Calculated properties

We ran DFT-r2SCAN on the (001) surface of SrCo5P3 (space group Cmcm) and found that its surface energy per unit area is 1.6 J/m².